First-principles data

- Y3Pt4Si6 (P21/m): r2SCAN meta-GGA Bader volume averaged over Y sites 14.8 Å^3, Bader volume averaged over Pt sites 25.1 Å^3, Bader volume averaged over Si sites 14.1 Å^3
- OsFeCsO$_6$ (P312, trigonal): r2SCAN+U d$_{NN}$(Os–O) 1.85 Å, d$_{NN}$(Fe–O) 2.01 Å, d$_{NN}$(Cs–O) 3.06 Å
- Zn$_2$IrMgBa (P4/mmm, tetragonal): r2SCAN meta-GGA average partial charge on barium by Bader partitioning 1.23 e, average partial charge on magnesium by Bader partitioning 1.30 e, average partial charge on iridium by Bader partitioning -2.42 e, average partial charge on zinc by Bader partitioning -0.05 e
- Sc2Pt6Al15 (Cmcm): r2SCAN meta-GGA N_3d(E$_F$) of Sc in states/(eV·Sc atom) 0.88, N_5d(E$_F$) of Pt in states/(eV·Pt atom) 0.11, N_3p(E$_F$) of Al in states/(eV·Al atom) 0.23
- ZrCoZn4 (Pmma): r2SCAN meta-GGA largest sphere-integrated spin magnetisation 0.80 μB
- SrLaCuS3 (Pnma): r2SCAN shifted to the HSE06 gap index of refraction along a at a wavelength of 589 nm 2.76, refractive index n$_b$ at 589 nm 2.72, n$_c$(589 nm) 2.80
- AgSn$_2$P$_3$O$_{12}$ (R$\bar{3}$, rhombohedral): r2SCAN meta-GGA electric field gradient (EFG) V$_{zz}$ at phosphorus nuclei 0.46 ×10²¹ V/m², electric field gradient asymmetry η at the phosphorus nucleus 0.61
- C14H14F6N2O6S2 (P-1): r2SCAN meta-GGA r2SCAN-calculated gap in the absence of spin-orbit effects 2.98 eV
- Ca3Ta3MoN8 (R-3m): r2SCAN meta-GGA E$_f$ -1.2 eV per atom
- FrAgO (I4/mmm): r2SCAN+rVV10 shifted to the HSE06 gap refractive index extrapolated to infinite wavelength 2.01, high-frequency dielectric constant ε$_∞$ 4.03, refractive index at 589 nm 2.10, Δn (long-wavelength limit) 0.133, birefringence at 589 nm 0.171, direct absorption edge (α = 1 μm⁻¹) 3.06 eV
- ZnK₂S₂ (Ibam): r2SCAN+rVV10 conduction-band effective mass 0.31 m₀
- PdCd$_2$Rb$_2$Br$_8$ (C2/m, monoclinic): r2SCAN+rVV10 electron effective mass along b 0.88 m₀